First-principles data

CaMo₂As₂ (P6̄m2)
functional: r²SCAN
ρ: 5.58 g/cm3
signed distance to the hull of all other phases (positive above): 74 meV atom⁻¹
E_coh: 4.41 eV atom⁻¹
density of states at the Fermi level: 0.55 per eV per atom

SnGeTe₂ (P2₁/c)
functional: r2SCAN+rVV10
mean specific surface energy of the Wulff polyhedron: 0.33 J/m2
percentage area of the main crystallographic form in the equilibrium habit: 28 %
flatness of the Wulff polyhedron: 1.29
particle elongation (Gibbs–Wulff construction): 1.38
Wadell sphericity of the Wulff polyhedron: 0.90
E_f of a 5 nm nanoparticle: -0.055 eV atom⁻¹

Nb₂Si (I4/mcm)
functional: r²SCAN
bulk modulus K: 200 GPa

TaNiTe₂ (Pmna), (010)-oriented surface
functional: RPBE
RPBE adsorption energy of H: 0.72 eV
energy of adsorption of OH (GGA-RPBE): 1.59 eV
difference in adsorption energy (H minus OH) calculated with the RPBE functional: -0.87 eV

Lu₂Re₃Al (P6₃/mmc), (101̄2)-oriented surface
functional: r²SCAN
vacuum work function: 3.70 eV

K₃ScAs₂ (Ibam), (010)-oriented surface
functional: r²SCAN
ionization energy: 2.00 eV

GdCd₁₁AsO₈S₃ (P1)
functional: r²SCAN
atomic volume: 19.0 A^3/atom

Hf₅Re₃Hg₃ (P4/mmm), (001)-oriented surface
functional: r²SCAN
vacuum work function: 4.35 eV

Li₃CuGa₄S₈ (P4̄), (110)-oriented surface
functional: r²SCAN
γ_surf: 0.57 J/m2

CsBa11Th4Au24Zn8 (P6/mmm), compare: mixture
functional: DFT-LDA
volume in the local-density approximation: 25.08 A^3/atom
E_f (LDA): -0.598 eV atom⁻¹

Mg₃Zn₅Mo₈O₃₁(O₂) (Pm)
functional: HSEsol
net spin moment: 0.00 μB/atom

Sr₃NTe (Pm3̄m), (110)-oriented surface
functional: GGA-PBEsol
vacuum work function: 2.70 eV